Calculated properties

In_6/β-Si₃N₄(101̄0) with surface NH₂ and NH densities of 4.5 and 4.5 nm⁻², respectively, without surface reaction by rev-vdW-DF2 (remark: the same calculation in r2SCAN+rVV10 missed its lab check; the flat form may be barely stable, or a saddle; the flat form isn't level) => energy of the heaped or upright form less the flat-lying form -1.03 eV